AgCo$_3$Sc$_4$ (P4/mmm)
functional: r2SCAN
average atomic basin volume of scandium from Bader analysis: 11.2 Å³
average atomic basin volume of cobalt from Bader analysis: 21.0 Å³
average atomic basin volume of silver from Bader analysis: 25.7 Å³

KRbS$_3$Sn (P-1)
functional: r²SCAN+rVV10
average atomic basin volume of rubidium from Bader analysis: 29.0 Å³
average atomic basin volume of potassium from Bader analysis: 22.0 Å³
average atomic basin volume of tin from Bader analysis: 18.8 Å³
average atomic basin volume of sulfur from Bader analysis: 38.0 Å³

Au$_2$Sr$_3$Zn$_9$ (Immm)
functional: r2SCAN
average atomic basin volume of strontium from Bader analysis: 18.5 Å³
average atomic basin volume of gold from Bader analysis: 26.1 Å³
average atomic basin volume of zinc from Bader analysis: 19.2 Å³

Al$_{13}$Mn$_2$ (P-1)
functional: r2SCAN
average atomic basin volume of manganese from Bader analysis: 22.2 Å³
average atomic basin volume of aluminum from Bader analysis: 14.6 Å³

Cu$_2$V (I4/mmm)
functional: r2SCAN
average atomic basin volume of vanadium from Bader analysis: 11.2 Å³
average atomic basin volume of copper from Bader analysis: 12.8 Å³

Cl$_6$In$_2$LiSc (Fm-3m)
functional: r²SCAN+rVV10
average atomic basin volume of lithium from Bader analysis: 3.5 Å³
average atomic basin volume of scandium from Bader analysis: 9.4 Å³
average atomic basin volume of indium from Bader analysis: 29.9 Å³
average atomic basin volume of chlorine from Bader analysis: 28.6 Å³

Co$_2$Ga$_5$Ti (I4/mmm)
functional: r2SCAN
average atomic basin volume of titanium from Bader analysis: 11.2 Å³
average atomic basin volume of cobalt from Bader analysis: 12.0 Å³
average atomic basin volume of gallium from Bader analysis: 14.7 Å³

BCoNZr (P4/nmm)
functional: r2SCAN
average atomic basin volume of zirconium from Bader analysis: 11.4 Å³
average atomic basin volume of cobalt from Bader analysis: 10.4 Å³
average atomic basin volume of boron from Bader analysis: 6.1 Å³
average atomic basin volume of nitrogen from Bader analysis: 12.4 Å³

GeLa$_3$Te$_2$ (Immm)
functional: r²SCAN+rVV10
average atomic basin volume of lanthanum from Bader analysis: 24.5 Å³
average atomic basin volume of germanium from Bader analysis: 38.9 Å³
average atomic basin volume of tellurium from Bader analysis: 42.4 Å³

MgPu2Cl6 (C2/m)
functional: r²SCAN+rVV10
average atomic basin volume of magnesium from Bader analysis: 5.6 Å³
average atomic basin volume of plutonium from Bader analysis: 22.9 Å³
average atomic basin volume of chlorine from Bader analysis: 30.5 Å³

Fe$_3$Rh$_4$Zn (Pmmm)
functional: r2SCAN
average atomic basin volume of iron from Bader analysis: 10.2 Å³
average atomic basin volume of rhodium from Bader analysis: 16.5 Å³
average atomic basin volume of zinc from Bader analysis: 10.7 Å³

Br$_6$Ge$_2$RbTl (C2/c)
functional: r²SCAN+rVV10
average atomic basin volume of rubidium from Bader analysis: 28.3 Å³
average atomic basin volume of thallium from Bader analysis: 31.9 Å³
average atomic basin volume of germanium from Bader analysis: 24.2 Å³
average atomic basin volume of bromine from Bader analysis: 37.8 Å³

AsAuPd$_5$ (P4/mmm)
functional: r2SCAN
average atomic basin volume of palladium from Bader analysis: 16.1 Å³
average atomic basin volume of gold from Bader analysis: 18.0 Å³
average atomic basin volume of arsenic from Bader analysis: 13.6 Å³

Au$_9$BiCa$_2$ (R-3m)
functional: r2SCAN
average atomic basin volume of calcium from Bader analysis: 13.9 Å³
average atomic basin volume of gold from Bader analysis: 21.6 Å³
average atomic basin volume of bismuth from Bader analysis: 28.1 Å³

Zr5Ge4 (P41212)
functional: r2SCAN
average atomic basin volume of zirconium from Bader analysis: 15.8 Å³
average atomic basin volume of germanium from Bader analysis: 23.7 Å³

LaPd$_9$Zr$_2$ (P4/mmm)
functional: r2SCAN
average atomic basin volume of lanthanum from Bader analysis: 17.8 Å³
average atomic basin volume of zirconium from Bader analysis: 12.6 Å³
average atomic basin volume of palladium from Bader analysis: 17.6 Å³

BaGa$_2$O$_6$Te (C2/c)
functional: r2SCAN
average atomic basin volume of barium from Bader analysis: 23.2 Å³
average atomic basin volume of gallium from Bader analysis: 9.3 Å³
average atomic basin volume of tellurium from Bader analysis: 17.7 Å³
average atomic basin volume of oxygen from Bader analysis: 16.1 Å³

Mn$_2$N$_2$Ni (C2/m)
functional: r2SCAN
average atomic basin volume of nickel from Bader analysis: 12.1 Å³
average atomic basin volume of manganese from Bader analysis: 10.6 Å³
average atomic basin volume of nitrogen from Bader analysis: 10.8 Å³

IrPSe (Pca21)
functional: r2SCAN
average atomic basin volume of iridium from Bader analysis: 17.1 Å³
average atomic basin volume of phosphorus from Bader analysis: 14.1 Å³
average atomic basin volume of selenium from Bader analysis: 18.4 Å³

strontium selenogallate (Cccm)
functional: r²SCAN+rVV10
average atomic basin volume of strontium from Bader analysis: 20.0 Å³
average atomic basin volume of gallium from Bader analysis: 13.7 Å³
average atomic basin volume of selenium from Bader analysis: 34.0 Å³

IrLi$_3$Na$_2$O$_6$ (C2/m)
functional: r2SCAN
average atomic basin volume of sodium from Bader analysis: 7.2 Å³
average atomic basin volume of lithium from Bader analysis: 3.2 Å³
average atomic basin volume of iridium from Bader analysis: 10.2 Å³
average atomic basin volume of oxygen from Bader analysis: 14.7 Å³

Ba$_2$GdO$_4$ (I4/mmm)
functional: r2SCAN
average atomic basin volume of barium from Bader analysis: 25.4 Å³
average atomic basin volume of gadolinium from Bader analysis: 13.2 Å³
average atomic basin volume of oxygen from Bader analysis: 16.4 Å³

Co$_3$FeHf$_4$ (I4/mmm)
functional: r2SCAN
average atomic basin volume of hafnium from Bader analysis: 14.1 Å³
average atomic basin volume of iron from Bader analysis: 17.6 Å³
average atomic basin volume of cobalt from Bader analysis: 17.6 Å³

In$_5$Ni$_2$Sc$_4$ (P2/m)
functional: r2SCAN
average atomic basin volume of scandium from Bader analysis: 12.0 Å³
average atomic basin volume of nickel from Bader analysis: 19.1 Å³
average atomic basin volume of indium from Bader analysis: 27.5 Å³